Computed values

GGA-PBE predicts that SrCaSTe(11-20) surface in R3m (8.8 Å slab) has a mean nearest-neighbor separation of 2.860 angstrom, a film thickness (nucleus to nucleus) of 7.249 angstrom and a separation of the closest pair of atoms of 2.737 angstrom.
GGA-PBE predicts that InGaPSb(11-20) surface in R3m (4.3 Å slab) has a mean nearest-neighbor separation of 2.477 angstrom, a film thickness (nucleus to nucleus) of 3.241 angstrom and a separation of the closest pair of atoms of 2.322 angstrom.
GGA-PBE predicts that TiNbCN(11-20) surface in R3m (7.7 Å slab) has a mean nearest-neighbor separation of 2.075 angstrom, a film thickness (nucleus to nucleus) of 6.219 angstrom and a separation of the closest pair of atoms of 1.988 angstrom.
GGA-PBEsol gives a 2D form of YBi3O4Cl4 a mean nearest-neighbor separation of 2.516 angstrom, an out-of-plane distance between the outermost atoms of 5.273 angstrom, a length of lattice vector a of 5.397 angstrom, an average distance d_avg from Bi to the 4 nearest atoms of 2.290 angstrom and an average distance d_avg from Y to the 4 nearest atoms of 2.237 angstrom.
r²SCAN gives K2TiF6(10-10) surface in P-3m1 (4.9 Å slab) a mean nearest-neighbor separation of 2.060 angstrom, a film thickness (nucleus to nucleus) of 3.026 angstrom and a separation of the closest pair of atoms of 1.858 angstrom.
GGA-PBE gives the (010) surface of AuCuSn2 in Imm2 (10.7 Å film) a mean nearest-neighbor separation of 2.678 angstrom, a film thickness (nucleus to nucleus) of 10.37 angstrom and a separation of the closest pair of atoms of 2.520 angstrom.
GGA-PBE gives CdZn4STe4(100) surface in Imm2 (4.3 Å slab) a mean nearest-neighbor separation of 2.499 angstrom, a film thickness (nucleus to nucleus) of 3.338 angstrom and a separation of the closest pair of atoms of 2.308 angstrom.
GGA-PBEsol gives Gd2O2Se(101) surface in I4/mmm (10.9 Å slab) a mean nearest-neighbor separation of 2.346 angstrom, a film thickness (nucleus to nucleus) of 9.666 angstrom and a separation of the closest pair of atoms of 2.108 angstrom.
GGA-PBEsol gives hexagonal WN(11-20) surface in P-6m2 (5.7 Å slab) a mean nearest-neighbor separation of 2.093 angstrom, a film thickness (nucleus to nucleus) of 4.106 angstrom and a separation of the closest pair of atoms of 2.073 angstrom.
GGA-PBEsol predicts that CrSb2(010) surface in Pnnm (6.8 Å slab) has a mean nearest-neighbor separation of 2.717 angstrom, a film thickness (nucleus to nucleus) of 5.976 angstrom and a separation of the closest pair of atoms of 2.693 angstrom.
GGA-PBE gives cubic TiC(110) surface (10.7 Å slab) a mean nearest-neighbor separation of 2.120 angstrom, a film thickness (nucleus to nucleus) of 9.197 angstrom and a separation of the closest pair of atoms of 2.035 angstrom.
rev-vdW-DF2 predicts that a 2D form of Ge3SSeTe in P3m1 (3-layer) has a mean nearest-neighbor separation of 2.651 angstrom, an out-of-plane distance between the outermost atoms of 30.18 angstrom and a mean layer spacing of 10.72 angstrom.
GGA-PBEsol gives vacancy-ordered double perovskite Cs2HfCl6(110) surface (10.9 Å slab) a mean nearest-neighbor separation of 2.680 angstrom, a film thickness (nucleus to nucleus) of 10.68 angstrom and a separation of the closest pair of atoms of 2.404 angstrom.
GGA-PBE gives SnGe2SeTe2(010) surface in Cm (6.3 Å slab) a mean nearest-neighbor separation of 2.668 angstrom, a film thickness (nucleus to nucleus) of 4.357 angstrom and a separation of the closest pair of atoms of 2.558 angstrom.
PBE+D3(BJ) predicts that a 2D form of Janus PtSSe in P3m1 (2-layer) has a mean nearest-neighbor separation of 2.448 angstrom, an out-of-plane distance between the outermost atoms of 7.413 angstrom and a mean layer spacing of 4.860 angstrom.
GGA-PBE gives AlB2P3(110) surface in Cmc21 (10.3 Å slab) a mean nearest-neighbor separation of 2.019 angstrom, a film thickness (nucleus to nucleus) of 8.625 angstrom and a separation of the closest pair of atoms of 1.897 angstrom.
GGA-PBEsol gives NiSi(010) surface in Pmmn (6.5 Å slab) a mean nearest-neighbor separation of 2.298 angstrom, a film thickness (nucleus to nucleus) of 4.842 angstrom and a separation of the closest pair of atoms of 2.264 angstrom.
GGA-PBEsol gives LiAg2Cd(110) surface in Fm-3m (6.9 Å slab) a mean nearest-neighbor separation of 2.721 angstrom, a film thickness (nucleus to nucleus) of 4.735 angstrom and a separation of the closest pair of atoms of 2.633 angstrom.
GGA-PBE gives the (110) surface of stishovite (SiO2) in P42/mnm (12.0 Å film) a mean nearest-neighbor separation of 1.747 angstrom, a film thickness (nucleus to nucleus) of 11.48 angstrom and a separation of the closest pair of atoms of 1.688 angstrom.
GGA-PBE gives bcc Fe(110) surface (4.0 Å slab) a mean nearest-neighbor separation of 2.421 angstrom, a film thickness (nucleus to nucleus) of 1.964 angstrom and a separation of the closest pair of atoms of 2.421 angstrom.
GGA-PBEsol gives Mg4Sb2O(001) surface in I4/mmm (14.4 Å slab) a mean nearest-neighbor separation of 2.401 angstrom, a film thickness (nucleus to nucleus) of 11.63 angstrom and a separation of the closest pair of atoms of 2.157 angstrom.
GGA-PBEsol predicts that hexagonal La2O3(001) surface (6.0 Å slab) has a mean nearest-neighbor separation of 2.408 angstrom, a film thickness (nucleus to nucleus) of 4.163 angstrom and a separation of the closest pair of atoms of 2.336 angstrom.
GGA-PBE predicts that GeSiO4(001) surface in P2/c (4.7 Å slab) has a mean nearest-neighbor separation of 1.660 angstrom, a film thickness (nucleus to nucleus) of 4.031 angstrom and a separation of the closest pair of atoms of 1.628 angstrom.
GGA-PBEsol gives In3Sr(0001) surface in P63/mmc (7.5 Å slab) a mean nearest-neighbor separation of 3.180 angstrom, a film thickness (nucleus to nucleus) of 5.343 angstrom and a separation of the closest pair of atoms of 3.111 angstrom.
GGA-PBEsol gives MnCoP(010) surface in Pnma (3.4 Å slab) a mean nearest-neighbor separation of 2.249 angstrom, a film thickness (nucleus to nucleus) of 2.002 angstrom and a separation of the closest pair of atoms of 2.201 angstrom.
GGA-PBEsol predicts that wurtzite InAs(10-10) surface (7.5 Å slab) has a mean nearest-neighbor separation of 2.595 angstrom, a film thickness (nucleus to nucleus) of 5.597 angstrom and a separation of the closest pair of atoms of 2.559 angstrom.
PBE+D3(BJ) predicts that a 2D form of skippenite (Bi2Se2Te) (3-layer) has a mean nearest-neighbor separation of 2.944 angstrom, an out-of-plane distance between the outermost atoms of 26.64 angstrom and a mean layer spacing of 9.680 angstrom.
GGA-PBE predicts that the (110) surface of tetragonal LaC2 in I4/mmm (14.0 Å film) has a mean nearest-neighbor separation of 1.745 angstrom, a film thickness (nucleus to nucleus) of 11.25 angstrom and a separation of the closest pair of atoms of 1.290 angstrom.
r²SCAN+D3(BJ) predicts that a 2D form of Hf2Zr3S10 in C2/m (2-layer) has a mean nearest-neighbor separation of 2.551 angstrom, an out-of-plane distance between the outermost atoms of 8.774 angstrom and a mean layer spacing of 5.875 angstrom.
GGA-PBE gives the (11-20) surface of Pb3Sn2S4Se in R3m (4.2 Å film) a mean nearest-neighbor separation of 2.689 angstrom, a film thickness (nucleus to nucleus) of 2.157 angstrom and a separation of the closest pair of atoms of 2.621 angstrom.
GGA-PBE gives the (11-20) surface of KTiS2 in R-3m (3.7 Å film) a mean nearest-neighbor separation of 2.603 angstrom, a film thickness (nucleus to nucleus) of 2.515 angstrom and a separation of the closest pair of atoms of 2.361 angstrom.
GGA-PBEsol predicts that a sheet of SnPtS2TeSe has a mean nearest-neighbor separation of 2.499 angstrom, an out-of-plane distance between the outermost atoms of 3.618 angstrom, a length of lattice vector a of 7.440 angstrom, a length of lattice vector b of 12.80 angstrom, an average distance d_avg from Se to the 3 nearest atoms of 2.626 angstrom and an average distance d_avg from Te to the 3 nearest atoms of 2.805 angstrom.